Computed values

| compound | method | remark | reaction energy with each species adsorbed separately [eV] |
|---|---|---|---|
| decomposition of surface-bound MoO2I2 to surface-bound MoOI2 and oxygen adatom on Mo(110) | RPBE//rev-vdW-DF2 | this method puts whole depositions too far uphill | -0.33 |
| decomposition of surface-bound H2O to surface-bound OH and hydrogen adatom on Ru(10-11) | optB88-vdW//rev-vdW-DF2 | not checked against measurements | -0.76 |